First-principles data

- 1T-HfSe2 (P-3m1): PBE+D3(BJ) C44 14.31 GPa, ν_VRH 0.205
- Hf3ZrSe8 (#10), Bi_Se (site 3 of 4), 1/16 substitution: PBE+D3(BJ) (remark: doubtful) total magnetic moment per cell 0.474 Bohr magnetons, largest single-site spin moment (m_max) 0.102 Bohr magnetons